Within B1WC, monoclinic Mg<sub>2</sub>CdO<sub>3</sub> (space group P2/m, no. 10) is found to have a calculated band gap of 2.94 eV. Within HSE06 hybrid DFT, monoclinic CaBiSe<sub>2</sub>Br (space group C2/m, no. 12) is found to have a calculated band gap of 2.28 eV. Within HSE12, monoclinic As<sub>2</sub>SO<sub>2</sub> (space group C2, no. 5) is found to have a calculated band gap of 3.95 eV. orthorhombic Ag<sub>7</sub>Ga (space group Pmmm, no. 47) was studied in HSE12s, where its calculated band gap equals 0.00 eV. Within HSE06 hybrid DFT, orthorhombic Al<sub>2</sub>PoTe<sub>2</sub> (space group Imm2, no. 44) is found to have a calculated band gap of 1.23 eV. Within r²SCAN+D3(BJ), 1T-PtSe2 (space group P-3m1) (+2.25% biaxial strain in the (0001) plane, other dimensions held) is found to have a calculated band gap of 0.00 eV. Experimentally, PtSe2 (1T, P-3m1) has a band gap of 0.62 eV (film, bilayer, scanning tunneling spectroscopy). Within r2SCAN meta-GGA, cubic Na<sub>9</sub>AsTe<sub>3</sub> (space group Pm-3m, no. 221) is found to have a calculated band gap of 1.08 eV. Within HSE06 hybrid DFT, cubic Rh<sub>7</sub>Ag (space group Fm-3m, no. 225) (+2.4% isotropic strain within the (001) plane) is found to have a calculated band gap of 0.00 eV. AgVO3 (space group C2/m) (on the lattice of AgTaO3) was studied in HSE06 hybrid DFT, where its calculated band gap equals 2.74 eV. Within SCAN0, Pb4SSe2Te (space group I-42m) is found to have a calculated band gap of 1.66 eV. Cd2SeS (space group Pmc21) was studied in AM05, where its calculated band gap equals 0.83 eV. tetragonal Pb<sub>5</sub>S<sub>2</sub>SeTe<sub>2</sub> (space group I4mm, no. 107) was studied in DFT-LDA, where its calculated band gap equals 0.19 eV. Within evGW0@PBEsol, orthorhombic Ga<sub>3</sub>N<sub>2</sub>P (space group Cmc2<sub>1</sub>, no. 36) is found to have a calculated band gap of 2.86 eV. V2MoNi (space group P4/mmm) (at 6 GPa) was studied in rSCAN, where its calculated band gap equals 0.00 eV. Within revM11, orthorhombic Mg<sub>2</sub>ZnHgTe<sub>4</sub> (space group Aem2, no. 39) is found to have a calculated band gap of 6.17 eV. Within DFT-LDA, orthorhombic W<sub>6</sub>CoPtNi<sub>4</sub> (space group Amm2, no. 38) (-1.5% isotropic strain within the (100) plane) is found to have a calculated band gap of 0.00 eV. monoclinic Hf<sub>5</sub>ZrS<sub>2</sub> (space group C2, no. 5) was studied in r2SCAN meta-GGA, where its calculated band gap equals 0.00 eV. Within GW (G0W0@PBE), monoclinic ZnAl<sub>2</sub>SnN<sub>4</sub> (space group Pm, no. 6) is found to have a calculated band gap of 1.92 eV. rhombohedral Bi<sub>4</sub>Se<sub>3</sub>Te<sub>3</sub> (space group R3m, no. 160) (lattice parameters set to Bi<sub>4</sub>S<sub>3</sub>Te<sub>3</sub> values) was studied in r²SCAN+D4, where its calculated band gap equals 0.36 eV. Within HSE06 hybrid DFT, YLu2Sc3Pd6 (space group Immm) (-1% uniaxial strain along [001]) is found to have a calculated band gap of 0.00 eV. trigonal In<sub>2</sub>Al<sub>4</sub>P<sub>3</sub>Sb<sub>3</sub> (space group P3m1, no. 156) was studied in HSE12, where its calculated band gap equals 0.50 eV. Within DD-r²SCANH, SnO2 (space group Fd-3m) (-2.4% uniaxial strain along [110]) is found to have a calculated band gap of 5.08 eV. Experimentally, unstrained SnO2 (phase not stated) has a band gap of 3.6 eV (bulk, approximate). monoclinic Ge<sub>5</sub>Si<sub>7</sub>C<sub>4</sub> (space group Pm, no. 6) was studied in HSE06 hybrid DFT (remark: doubtful), where its calculated band gap equals 0.32 eV. Within r2SCAN meta-GGA, stannite copper zinc germanium sulfide (space group I-42m, no. 121) (strained +3% in shear between [001] and [100]) is found to have a calculated band gap of 0.78 eV. As measured, unstrained Cu2ZnGeS4 (stannite, I-42m) has a band gap of 2.25 eV (300 K, direct).